Computed values

We ran PET-OMat-S+D3(BJ) (machine-learned potential) on ordered Cs0.5Li2.5Bi (#156) and found that its E_form is -0.5 eV per atom.
When Rh2ZnAl (#123) is calculated with HSE06, the E_form is -1.0 eV per atom.
When MoTaC2 (P3m1) is calculated with vdW-DF-C09 (remark: doubtful: it includes the strain energy of another functional's geometry), the E_form is 0.0 eV per atom.
We ran r2SCAN+rVV10 on ordered Hf0.5Ti0.5N (#141) and found that its E_form is -2.0 eV per atom.
When ordered Ba2Si0.5Ge0.5S2Se2 (#6) is calculated with LDA (remark: doubtful: it includes the strain energy of another functional's geometry), the E_form is -1.5 eV per atom.
When Hf2TiN (#194) is calculated with TM, the E_form is -0.9 eV per atom.
When Rb4BiAsSb4 (#42) is calculated with HSE06, the E_form is -0.4 eV per atom.
When BaCoS2O8 (#12) is calculated with r2SCAN, the E_form is -1.9 eV per atom.
We ran PBEsol on GeZr2S3Se3 (#156) (remark: doubtful: it includes the strain energy of another functional's geometry) and found that its E_form is -1.1 eV per atom.
When Au3Co2NiO6 (#12) is calculated with AM05 (remark: not the ground state; doubtful: it includes the strain energy of another functional's geometry), the E_form is -0.6 eV per atom.
When Zn2Hg2SeTe3 (P3m1) is calculated with r2SCAN, the E_form is -0.4 eV per atom.
We ran PBEsol on HfPtNi2 (#123) and found that its E_form is -0.7 eV per atom.
When AgCu2GaS4 (#121) is calculated with r2SCAN+D3(BJ) (remark: doubtful: it includes the strain energy of another functional's geometry), the E_form is -0.5 eV per atom.
We ran r2SCAN on Pb4Mg3Se2Te5 (#160) and found that its E_form is -0.7 eV per atom.
When Sr4As2N (#139) is calculated with HSE06 (remark: doubtful: it includes the strain energy of another functional's geometry), the E_form is -0.9 eV per atom.
We ran mBEEF on Ca2STe (R3m) and found that its E_form is -1.8 eV per atom.